TaNiAs (P-62m) | DFT (LDA) | density of states within about 0.2 eV of the Fermi level: 0.544 states/eV per atom
CaLuS2 (P4/mmm, No. 123) | DFT (LDA) | density of states within about 0.2 eV of the Fermi level: 0.264 states/eV per atom | mean Fermi velocity: 8.530 10⁵ m/s | shear modulus (Hill average): 60.29 GPa | Young's modulus (Hill average): 149.2 GPa | elastic constant C11: 166.3 GPa | elastic constant C12: 93.77 GPa
AsKNa2S4 (I-42m, No. 121) | r2SCAN+rVV10 | mean electron mass: 0.71 electron masses
NbO4V (Cmm2, No. 35) | PBEsol+SOC | density of states within about 0.4 eV of the Fermi level: 0.496 states/eV per atom | largest spin moment on one atom: 1.659 μB | largest orbital moment on one atom, in size: 0.052 μB
ordered Sr0.5Ca0.5SnTe0.5S1.5 (Pm, No. 6) | DFT (PBEsol) | highest zone-centre vibration of the computed cell: 234.8 cm⁻¹ | energy of mixing from SrCaSn2Te4 and SrCaSn2S4 in the P2/m structure: 38.94 meV/atom | hole mass (harmonic mean over directions): 0.408 m_e
Ag2SnH6 (P-3m1) | DFT (r2SCAN) | density of states within about 0.2 eV of the Fermi level: 0.103 states/eV per atom
AlGeK (P-6m2, No. 187) | r2SCAN+rVV10 | volume: 28.5 Å³ per atom
fergusonite lutetium niobate (C2/c, No. 15) | MACE-MPA-0 (machine-learned potential) | highest zone-centre vibration of the computed cell: 785.9 cm⁻¹